Computed values

| formula | space group | system | theory | remark | result |
|---|---|---|---|---|---|
| ordered In0.5Al0.5P0.5Sb0.5 | P-4m2, No. 115 | - | GGA-PBEsol | - | elastic modulus C44 36.78 GPa; Poisson's ratio (Voigt–Reuss–Hill average) 0.288; Vickers hardness predicted by an empirical model 4.464 GPa; longitudinal sound velocity vl (polycrystalline) 4.684 km/s; polycrystalline transverse sound velocity 2.556 km/s; Debye temperature ΘD from the average sound velocity 282.8 K |
| γ-magnesium hydride | Pbcn, No. 60 | - | GGA-PBE | without LO-TO splitting | highest-frequency Γ mode without LO–TO splitting 1457 cm^-1 |
| ZrSeS | - | freestanding sheet, with the lattice vectors of SnSeS | GGA-PBEsol | doubtful | ionisation energy 6.12 eV |
| ordered In0.25Ga0.75Se0.5S0.5 | P3m1, No. 156 | pressurized to 4.5 GPa | PBE+D3(BJ) | - | relative change in volume ΔV/V0 -9.605 % |